CrFe2Ni [I-4m2, tetragonal] by r2SCAN meta-GGA → log moment slope with log volume 1.07, hydrostatic bulk modulus 155 GPa